## tetragonal Co3Fe4(001) in I4/mmm, tetragonal, 9.8 Å thin film
PET-OMat-S (machine-learned potential) results
γ_surf: 2.7 J/m^2

## rhombohedral ordered GaP0.125As0.5Sb0.375 in R3m, rhombohedral, neutral Ga vacancy (site 7 of 8), calculated in a cell of 48 atoms
DFT (r2SCAN) results
largest atomic spin magnetic moment: 0.323 μB

## orthorhombic ClH2LuO2 in Pnma, orthorhombic, N at the O position (site 1 of 2), substitution level 1/16
PBEsol+D3(BJ) results
calculated largest gap near E_F: 3.577 eV
calculated gap between the highest occupied and lowest unoccupied levels: 0.348 eV

## 3R-S2W, atomically thin sheet, 2-layer
HSEsol results
remark: doubtful
E_vac − E_CBM: 3.9 eV

## 2H-BaNiO3 in P63/mmc
hybrid DFT (HSE06) results
calculated largest gap near E_F: 3.342 eV
calculated gap between the highest occupied and lowest unoccupied levels: 3.342 eV

## tetragonal Pt2RhY in P4/mmm, tetragonal, neutral Y self-interstitial, 32-atom supercell, referenced to the pure elements
r2SCAN+SOC results
remark: doubtful: it includes the strain energy of another functional's geometry
E_form: 1.9 eV

## cubic MgZn2Zr(110) in Fm-3m, cubic, 16.1 Å thin film
AM05 results
vacuum work function: 3.6 eV

## rhombohedral BaCa6(10-10) in R-3, rhombohedral, 9.5 Å thin film
DFT (r2SCAN) results
remark: doubtful: it includes the strain energy of another functional's geometry
γ_surf: 0.5 J/m^2

## tetragonal Ni8Ru in I4/mmm, tetragonal
MACE-MPA-0 (machine-learned potential) results
Hill shear modulus: 97.89 GPa
Young's modulus E in the Hill approximation: 255.0 GPa
C11: 369.3 GPa
C12: 101.6 GPa
C13: 173.9 GPa
C33: 300.2 GPa

## hexagonal CNTa2(11-20) in P-6m2, hexagonal, 4.5 Å thin film
MS1 results
vacuum work function: 4.1 eV

## cubic CuF6NaRb2 in Fm-3m, cubic
HLE17 results
calculated largest gap near E_F: 7.081 eV
calculated gap between the highest occupied and lowest unoccupied levels: 1.683 eV

## orthorhombic Ag4ScY(100) in Cmmm, orthorhombic, 10.2 Å thin film
DFT (PBEsol) results
density of states N(E) averaged over approximately E_F ± 0.2 eV: 0.604 states/eV per atom

## La2Ni3Si2, (001) film, about 12 Å thick (on the ordered crystal's own axes), with Cu for the outermost Ni
DFT (PBEsol) results
nearest-neighbor distance averaged over all atoms: 2.524 Å
thickness d from the bottommost to the topmost atom: 10.64 Å
first-neighbor distance from a substitutional site to the film's host atoms: 2.332 Å

## tetragonal FeMn2Ni2Pd(110) in P4mm, tetragonal, 7.7 Å thin film
DFT (PBEsol) results
γ_surf: 2.1 J/m^2

## cubic ordered TiMn4Al0.25Ga0.75 in P-43m, cubic
vdW-DF2 results
remark: doubtful: it includes the strain energy of another functional's geometry
E_form: -0.1 eV per atom

## monoclinic Ge2SnTe4 in C2/m, monoclinic
SevenNet-0 (machine-learned potential) results
mean atomic volume: 32 A^3/atom